SnCSiO6 [P2] was studied in PBE0@PBE, where its computed min. direct gap equals 5.184 eV. Within HSE06@PBE, In2AlPAs2 [Cm] is found to have a computed min. direct gap of 1.095 eV. Within HSE06 hybrid DFT, SnPtS<sub>2</sub>Se<sub>2</sub> [Pm] (at 8 GPa) is found to have a computed min. direct gap of 0.316 eV. In the lab, unstrained BeO (bromellite, P63mc) shows a band gap of 10.2 eV. wurtzite BeO [P6<sub>3</sub>mc] ([0001] axis strained uniaxially by -0.8%) was studied in DFT (PBEsol), where its computed min. direct gap equals 7.491 eV. Within mBJ, MgHf<sub>2</sub>O<sub>5</sub> [Cmcm] ([001] axis strained uniaxially by +2.25%) is found to have a computed min. direct gap of 6.796 eV. Within HSE06@PBE, Sr<sub>2</sub>HfSnO<sub>6</sub> [I4/m] (+2% [110] uniaxial strain, lateral dimensions fixed) is found to have a computed min. direct gap of 6.123 eV. SiGe<sub>7</sub> [Amm2] ([100], [010] shear strain component = +2.4%) was studied in DFT-LDA, where its computed min. direct gap equals 0.259 eV. GeSnS2 [Pma2] was studied in HSE06@PBE, where its computed min. direct gap equals 1.162 eV. Within r2SCAN meta-GGA, a sheet of GaS (+2.4% biaxial strain in its plane) is found to have a computed min. direct gap of 2.549 eV. Measurements on LiF (Fm-3m) find a band gap of 13.7 eV (single crystal, optical absorption). Within HSE06 hybrid DFT, LiF [F-43m] is found to have a computed min. direct gap of 10.32 eV. Bi2O2Te [I4/mmm] was studied in r²SCAN+D4, where its computed min. direct gap equals 1.454 eV. vacancy-ordered double perovskite K<sub>2</sub>SnBr<sub>6</sub> [Fm-3m] ((001) in-plane biaxial strain of +1.5%) was studied in HSE06 hybrid DFT, where its computed min. direct gap equals 2.136 eV.